DFT results

We ran r²SCAN on Bi$_2$Nb$_3$S$_6$(10$\bar{1}$0) (P6$_3$/mcm) (top layer a half layer of NbS$_2$, then BiNbS$_2$) and found that its E$_{vac}$ − E$_F$ is 4.39 eV.
When the (0001) surface of Ni2Pt7 (P-31m) (ending in 3 Pt over Ni2Pt) is calculated with r²SCAN, the E$_{vac}$ − E$_F$ is 5.27 eV.
When AlLa$_2$Zn(001) (P4/mmm) (top layer a half layer of Zn, then La) is calculated with r²SCAN, the E$_{vac}$ − E$_F$ is 3.73 eV.
When the (210) surface of Sc2MnRh5B2 (P4/mbm) (ending in ScRh2 (out of Sc2MnRh3) over Sc) is calculated with r²SCAN, the E$_{vac}$ − E$_F$ is 4.16 eV.
We ran r²SCAN on GaIn$_4$Zn(110) (I422) (top layer 2 In, then In) and found that its E$_{vac}$ − E$_F$ is 4.05 eV.
We ran r²SCAN on Ba$_3$Ga$_4$Si$_2$(100) (C2/m) (top layer Ba, then Ga and Si) and found that its E$_{vac}$ − E$_F$ is 2.09 eV.
When CFeGaY$_2$(001) (P4/mmm) (top layer a half layer of FeGa, then Y$_2$C) is calculated with r²SCAN, the E$_{vac}$ − E$_F$ is 3.89 eV.
We ran r²SCAN on In$_2$LaPd$_4$(110) (I4/mmm) (top layer LaPd$_2$, then Pd) and found that its E$_{vac}$ − E$_F$ is 3.49 eV.
We ran r²SCAN on Pa(100) (I4/mmm) (top layer Pa, then Pa) and found that its E$_{vac}$ − E$_F$ is 3.11 eV.
We ran r²SCAN on RhSi$_3$Th(100) (I4mm) (top layer RhSi3Th, then RhSi3Th) and found that its E$_{vac}$ − E$_F$ is 3.93 eV.
We ran r²SCAN on CsK$_2$(10$\bar{1}$1) (P6$_3$/mmc) (top layer Cs, then Cs and K) and found that its E$_{vac}$ − E$_F$ is 2.02 eV.
When CaNi$_5$(10$\bar{1}$0) (P6/mmm) (top layer CaNi, then Ni) is calculated with r²SCAN, the E$_{vac}$ − E$_F$ is 3.24 eV.
We ran r²SCAN on L12 Pd$_3$Sc(110) (top layer 2 Pd, then ScPd) and found that its E$_{vac}$ − E$_F$ is 4.44 eV.
We ran r²SCAN on Cr3Si-type Mo$_3$Sn(111) (top layer Sn, then 3 Mo) and found that its E$_{vac}$ − E$_F$ is 4.44 eV.
We ran r²SCAN on La$_3$O$_3$Sn(001) (C2/m) (top layer O, then La) and found that its E$_{vac}$ − E$_F$ is 2.15 eV.
When BaGe$_2$Ni$_2$(100) (Pnma) (top layer 2 Ge, then BaNi$_2$) is calculated with r²SCAN, the E$_{vac}$ − E$_F$ is 4.10 eV.
We ran r²SCAN+rVV10 on CrSe$_6$Ta$_2$(10$\bar{1}$) (C2/m) (top layer a half layer of Se, then Se, Ta, a half layer of Se and Cr) and found that its E$_{vac}$ − E$_F$ is 5.03 eV.
When the (001) surface of Cu2ZnGeTe4 (I-4) (ending in 2 Te over CuZn) is calculated with r²SCAN+rVV10, the E$_{vac}$ − E$_F$ is 5.48 eV.
We ran r²SCAN on O$_2$Ta(11$\bar{1}$) (P2$_1$/c) (top layer O, then O and Ta) and found that its E$_{vac}$ − E$_F$ is 3.24 eV.
When HfSn(111) (P2$_1$3) (top layer Sn, then 3 Hf) is calculated with r²SCAN, the E$_{vac}$ − E$_F$ is 4.33 eV.
When the (0001) surface of SrCa2LaAu4 (R-3m) (ending in half a plane of Au over Sr) is calculated with r²SCAN, the E$_{vac}$ − E$_F$ is 2.72 eV.
We ran r²SCAN on AsTa$_2$(100) (Pnnm) (top layer TaAs, then Ta) and found that its E$_{vac}$ − E$_F$ is 4.10 eV.
When ordered Hf$_{0.5}$Ti$_{0.5}$N(0001) (R$\bar{3}$m) (top layer a half layer of Ti, then N) is calculated with r²SCAN, the E$_{vac}$ − E$_F$ is 3.72 eV.
When InLa$_2$Ni$_2$(110) (P4/mbm) (top layer a half layer of La, then Ni) is calculated with r²SCAN, the E$_{vac}$ − E$_F$ is 3.18 eV.
When Ge$_2$S$_5$Sb$_2$(01$\bar{1}$3) (P$\bar{3}$m1) (top layer S, then Ge$_2$Sb$_2$S) is calculated with r²SCAN+rVV10, the E$_{vac}$ − E$_F$ is 4.46 eV.
We ran r²SCAN on B$_2$Ir$_5$Mg$_2$Ni(310) (P4/mbm) (top layer B, then a half layer of Ir and 2 Ir) and found that its E$_{vac}$ − E$_F$ is 4.90 eV.
We ran r²SCAN on C15 Zn$_2$Zr(100) (top layer a half layer of Zr, then 2 Zn) and found that its E$_{vac}$ − E$_F$ is 3.64 eV.
When Al$_4$Mo$_2$Yb(110) (I4/mmm) (top layer YbAl$_2$, then Al) is calculated with r²SCAN, the E$_{vac}$ − E$_F$ is 3.91 eV.
When Li$_4$O$_5$Ta(101) (I4/m) (top layer Li, then O) is calculated with r²SCAN, the E$_{vac}$ − E$_F$ is 5.20 eV.
We ran r²SCAN on Ruddlesden-Popper Fe$_2$O$_7$Sr$_3$(103) (top layer a half layer of FeO, then a half layer of Sr, O, a half layer of FeO and O) and found that its E$_{vac}$ − E$_F$ is 4.56 eV.
We ran r²SCAN on L12 In$_3$Sc(110) (top layer ScIn, then 2 In) and found that its E$_{vac}$ − E$_F$ is 3.77 eV.
We ran r²SCAN on CGaZr$_3$(011) (Cmcm) (top layer Zr, then Zr and Zr) and found that its E$_{vac}$ − E$_F$ is 3.57 eV.